gaseous C2F5Br, name: bromopentafluoroethane
functional: G0W0@ωB97X-D3(BJ)//ωB97X-D3(BJ)
remark: not checked against measurements
binding energy of occupied level 9 (counted from the highest, with levels of like energy grouped): 20.2 eV
binding energy of occupied level 10 (counted from the highest, with levels of like energy grouped): 21.3 eV
binding energy of occupied level 11 (counted from the highest, with levels of like energy grouped): 21.5 eV
binding energy of occupied level 12 (counted from the highest, with levels of like energy grouped): 23.2 eV
binding energy of occupied level 13 (counted from the highest, with levels of like energy grouped): 25.2 eV
binding energy of occupied level 14 (counted from the highest, with levels of like energy grouped): 27.1 eV